{"compound": "MgCd3TeS2Se", "space_group": "Pm", "method": "MS1", "electron effective mass [electron masses]": 0.15}
{"compound": "Li₂MgSiSe₄", "space_group": "#82", "method": "DFT-PBEsol", "calculated band gap [eV]": 2.80}
{"compound": "LiBa₂CuO₄", "space_group": "#123", "method": "HSEsol", "volume [Å³ per atom]": 14.7}
{"compound": "InGa₅P₃Sb₃", "space_group": "#156", "system": "biaxially strained by -3% in the (112̄0) plane", "method": "DFT-r2SCAN", "volume [Å³ per atom]": 24.4}